Formula & Space group & Theory & Result \\
\hline
Al$_{3}$Ga$_{4}$Sr & P4/mmm & r²SCAN & nearest neighbours (Al–Al) 2.60 Å; nearest neighbours (Ga–Ga) 2.62 Å; nearest neighbours (Ga–Al) 2.63 Å; nearest neighbours (Sr–Ga) 3.42 Å \\
GaTa$_{3}$C & Cmcm & r²SCAN & field gradient Vzz (Ga) -3.56 ×10²¹ V/m²; field gradient's asymmetry (Ga) 0.96; quadrupole coupling size (Ga) 14.7 MHz; highest NQR line (Ga) 8.41 MHz; field gradient Vzz (C) -0.74 ×10²¹ V/m²; field gradient's asymmetry (C) 0.68 \\
PuU$_{3}$K$_{4}$O$_{12}$ & Im$\bar{3}$m & HSE & calculated band gap 2.20 eV \\
ordered LaIr$_{2}$Ge$_{1.5}$Si$_{0.5}$ & P$\bar{4}$m2 & r²SCAN & bulk modulus 164 GPa \\
Pd$_{3}$B & Imm2 & r²SCAN & mean Bader basin volume (Pd) 15.3 Å³; mean Bader basin volume (B) 6.5 Å³ \\
ZnIrMg$_{2}$Ba & P4/mmm & r²SCAN & states at the Fermi level per eV per atom of its element (Ba 5d) 1.00; states at the Fermi level per eV per atom of its element (Ir 5d) 0.21; states at the Fermi level per eV per atom of its element (Zn 3d) 0.011 \\
Ag$_{2}$CeTl$_{2}$Se$_{4}$ & C2/m & HSE & calculated band gap 1.24 eV \\
MgNaKTe$_{2}$ & I$\bar{4}$m2 & r2SCAN+rVV10 & calculated band gap 2.32 eV \\
Cr$_{2}$CoGeO$_{6}$ & R3 & r2SCAN+U & energy of formation -2.02 eV per atom \\
WUKO$_{6}$ & Imma & r2SCAN+U shifted to the HSE06 gap & calculated onset above band gap 1.56 eV; onset of direct absorption at 10 per μm 4.26 eV; direct absorption at 589 nm 0.00 per μm; efficiency of an ideal solar cell 0.5 μm thick by direct absorption 0.5 % \\
ZnCu$_{6}$Pt$_{5}$ & Immm & r²SCAN & nearest neighbours (Pt–Cu) 2.58 Å; nearest neighbours (Pt–Zn) 2.63 Å \\
Pb$_{2}$Cs$_{3}$I$_{3}$Cl$_{4}$ & Immm & r2SCAN+rVV10 & field gradient Vzz (Pb) 6.48 ×10²¹ V/m²; field gradient's asymmetry (Pb) 0.11 \\